Computed values

HfS3 (P21/m), at 600 K by r2SCAN+rVV10 -> cubic anharmonic force as a percentage of the harmonic force at classical thermal displacements 23, 4ph percentage of the scattering rate of heat-carrying modes 15, coherence contribution to lattice thermal conductivity in percent 2
SrCaZnP2 (Cmc21), at 300 K by r²SCAN -> cubic anharmonic force as a percentage of the harmonic force at classical thermal displacements 19, 4ph percentage of the scattering rate of heat-carrying modes 5, coherence contribution to lattice thermal conductivity in percent 6
pyrochlore Nd2Sn2O7, at 600 K by r²SCAN -> cubic anharmonic force as a percentage of the harmonic force at classical thermal displacements 20, 4ph percentage of the scattering rate of heat-carrying modes 13, coherence contribution to lattice thermal conductivity in percent 20
ordered MgTe0.8S0.2 (I-4m2), at 300 K by r2SCAN+rVV10 -> cubic anharmonic force as a percentage of the harmonic force at classical thermal displacements 22, 4ph percentage of the scattering rate of heat-carrying modes 16, coherence contribution to lattice thermal conductivity in percent 1
Co3(BO3)2 (Pnnm), at 600 K by r2SCAN+U -> cubic anharmonic force as a percentage of the harmonic force at classical thermal displacements 20, 4ph percentage of the scattering rate of heat-carrying modes 10, coherence contribution to lattice thermal conductivity in percent 17
LaBiO3 (R3c), at 300 K by r²SCAN -> cubic anharmonic force as a percentage of the harmonic force at classical thermal displacements 17, 4ph percentage of the scattering rate of heat-carrying modes 10, coherence contribution to lattice thermal conductivity in percent 15
NaBeSb (P63/mmc), at 300 K by r²SCAN -> cubic anharmonic force as a percentage of the harmonic force at classical thermal displacements 19, 4ph percentage of the scattering rate of heat-carrying modes 26, coherence contribution to lattice thermal conductivity in percent 1
In2SnTeO8 (Cmmm), at 300 K by r²SCAN -> cubic anharmonic force as a percentage of the harmonic force at classical thermal displacements 14, 4ph percentage of the scattering rate of heat-carrying modes 8, coherence contribution to lattice thermal conductivity in percent 2
ScSe2 (C2/m), at 600 K by r²SCAN -> cubic anharmonic force as a percentage of the harmonic force at classical thermal displacements 26, 4ph percentage of the scattering rate of heat-carrying modes 7, coherence contribution to lattice thermal conductivity in percent 8
NbS2Cl2 (C2/m), at 600 K by r2SCAN+rVV10 -> cubic anharmonic force as a percentage of the harmonic force at classical thermal displacements 21, 4ph percentage of the scattering rate of heat-carrying modes 11, coherence contribution to lattice thermal conductivity in percent 5
CsLuS2 (R-3m), at 600 K by r2SCAN+rVV10 -> cubic anharmonic force as a percentage of the harmonic force at classical thermal displacements 28, 4ph percentage of the scattering rate of heat-carrying modes 21, coherence contribution to lattice thermal conductivity in percent 5
MoO2Te (P-1), at 600 K by r2SCAN+U -> cubic anharmonic force as a percentage of the harmonic force at classical thermal displacements 25, 4ph percentage of the scattering rate of heat-carrying modes 20, coherence contribution to lattice thermal conductivity in percent 6